Computed values

hexagonal ReB2 (P63/mmc), C substituting for B, 1 in 16 by LAK => average DOS within approximately ±0.4 eV of the Fermi level 0.173 states/eV per atom
omega-tungsten diboride by DFT (PBEsol) => average DOS within approximately ±0.4 eV of the Fermi level 0.276 states/eV per atom
TiVO4 (I-4m2) by AM05 => average DOS within approximately ±0.4 eV of the Fermi level 0.450 states/eV per atom, degree of spin polarisation around EF 82.43 %, largest on-site spin moment 0.903 μ_B
ThZn₄ (I4/mmm), at a (001) biaxial strain of -1.5% by r2SCAN meta-GGA => average DOS within approximately ±0.4 eV of the Fermi level 0.546 states/eV per atom